Computed values

Within HSE06, an N vacancy near the interface of Si3N4 on the polar faces of GaN (6.0 Å into the GaN from interface 2, the N face, (000-1), of GaN against Si3N4, at a site bonded to 4 Ga) (remark: one site in one model) is found to have a closest Ga–Ga distance across the vacancy at charge +1 of 3.17 angstrom.